Computed values

## Si hopping along Si⁴⁺-O-Si⁴⁺ in amorphous SiO2, model A (across 28: Si-O-Si 140°)
HSE06 hybrid DFT results
formation energy relative to the atom in crystalline Si: 4.69 eV

## Ge migration along the O-Si⁴⁺-O path at the Si(110)/SiO2 interface (model D, around site 20, Si-O-Si angles 140° and 144°)
PET-MAD (a learned potential) results
formation energy relative to the atom in crystalline Si: 3.12 eV